Simulation summary

Task: estimate the PBEsol result for Al5Ga3As6Sb2 in Cm.
Answer: energy of mixing ΔE_mix (reference states: Ga4As3Sb and Al4As3Sb, both in space group Pm) 7.758 meV/atom